Calculations on monoclinic Tl₂Hg₂UI₆ (space group C2/m) with r2SCAN+rVV10 yield a net magnetic moment of 0.00 μB per atom.
Calculations on BaCoO<sub>2</sub>Cl (space group Cmcm, orthorhombic) with r2SCAN+U yield a net magnetic moment of 0.00 μB per atom.
Calculations on Sc<sub>4</sub>Fe<sub>7</sub>Ge<sub>6</sub> (space group Im-3m, cubic) with r2SCAN yield a net magnetic moment of 0.49 μB per atom.
With r2SCAN+rVV10, we obtain for RbCeRhS3 (space group P21/m) a net magnetic moment of 0.00 μB per atom.
With r2SCAN, we obtain for LuMn<sub>2</sub>Si<sub>2</sub> (space group I4/mmm, tetragonal) a net magnetic moment of 0.00 μB per atom.
Calculations on filled skutterudite LaFe<sub>4</sub>As<sub>12</sub> with r2SCAN yield a net magnetic moment of 0.06 μB per atom. Experiment gives LaFe4As12 (Im-3) a saturation moment per atom of 0.0071 μB (filled skutterudite, polycrystal).
With r2SCAN+rVV10, we obtain for Rb<sub>4</sub>CeY<sub>3</sub>Te<sub>8</sub> (space group R-3m, rhombohedral) a net magnetic moment of 0.06 μB per atom.
With r2SCAN+U, we obtain for trigonal LiTlNpI₆ (space group P-31c) a net magnetic moment of 0.33 μB per atom.
With r2SCAN, we obtain for Y4ZnC2Bi (space group P-6m2) a net magnetic moment of 0.15 μB per atom.
Calculations on Sr<sub>2</sub>CrO<sub>4</sub>Cl (space group Pbcm, orthorhombic) with r2SCAN+U yield a net magnetic moment of 0.12 μB per atom.
Calculations on La<sub>2</sub>Cr<sub>2</sub>Ge<sub>2</sub>N (space group C2/m, monoclinic) with r2SCAN yield a net magnetic moment of 0.00 μB per atom.
Calculations on Rb<sub>3</sub>Np<sub>2</sub>PuSe<sub>6</sub> (space group C2/m, monoclinic) with r2SCAN+rVV10 yield a net magnetic moment of 1.08 μB per atom.
With r2SCAN+U, we obtain for ZnVO(PO4) (space group C2/c) a net magnetic moment of 0.00 μB per atom.
Calculations on MnAu12Al6 (space group R-3) with r2SCAN yield a net magnetic moment of 0.24 μB per atom.
With r2SCAN, we obtain for ScMo3Fe8 (space group P3m1) a net magnetic moment of 1.57 μB per atom.
Calculations on RbBeTiSe<sub>3</sub> (space group P2<sub>1</sub>/m, monoclinic) with r2SCAN+rVV10 yield a net magnetic moment of 0.17 μB per atom.
With r2SCAN+rVV10, we obtain for C<sub>18</sub>H<sub>20</sub>MnN<sub>4</sub>O<sub>6</sub>S<sub>2</sub> (space group P-1, triclinic) a net magnetic moment of 0.10 μB per atom.
With r2SCAN+U, we obtain for Ca<sub>5</sub>Y<sub>7</sub>Al<sub>16</sub>Cr<sub>2</sub>Si<sub>2</sub>O<sub>48</sub> (space group P1, triclinic) a net magnetic moment of 0.04 μB per atom.
Calculations on CrMn<sub>2</sub>AlB<sub>4</sub> (space group Pmmm, orthorhombic) with r2SCAN yield a net magnetic moment of 0.00 μB per atom.
Calculations on V<sub>2</sub>Rh<sub>5</sub>Ge (space group Pbam, orthorhombic) with r2SCAN yield a net magnetic moment of 0.00 μB per atom.
With r2SCAN, we obtain for Rb2YTe3O12 (space group R-3m) a net magnetic moment of 0.06 μB per atom.
Calculations on MgMn<sub>5</sub>Pd<sub>6</sub> (space group Cmmm, orthorhombic) with r2SCAN yield a net magnetic moment of 0.00 μB per atom.
With r2SCAN+U+rVV10, we obtain for Mn(NH3)2F2 (space group C2/m) a net magnetic moment of 0.00 μB per atom.
With r2SCAN, we obtain for BaCu<sub>2</sub>F<sub>8</sub> (space group I422, tetragonal) a net magnetic moment of 0.00 μB per atom.
With r2SCAN, we obtain for ordered Ba<sub>0.5</sub>Ca<sub>0.5</sub> (space group Pmma, orthorhombic) a net magnetic moment of 0.04 μB per atom.
With r2SCAN, we obtain for ScTaFeRu (space group F-43m, cubic) a net magnetic moment of 0.00 μB per atom.
With r2SCAN, we obtain for LaMnC<sub>2</sub> (space group Cc, monoclinic) a net magnetic moment of 0.57 μB per atom.
With r2SCAN, we obtain for Ni<sub>2</sub>PtCu (space group I4/mmm, tetragonal) a net magnetic moment of 0.43 μB per atom.
Calculations on RbAmSe<sub>2</sub> (space group R-3m, rhombohedral) with r2SCAN+rVV10 yield a net magnetic moment of 1.50 μB per atom.
Calculations on TlGdSe<sub>2</sub> (space group R-3m, rhombohedral) with r2SCAN+rVV10 yield a net magnetic moment of 0.00 μB per atom.
With r2SCAN+U, we obtain for Ba2CoNbO6 (space group I4/mmm) a net magnetic moment of 0.00 μB per atom.
Calculations on Cs<sub>2</sub>NpI<sub>2</sub>Br<sub>4</sub> (space group I4/mmm, tetragonal) with r2SCAN+U yield a net magnetic moment of 0.00 μB per atom.